Calculated properties

- monoclinic Pd7InSb2As2 [C2/m, #12]: HSE06 DOS within ~0.4 eV of E_F 0.261 states/eV per atom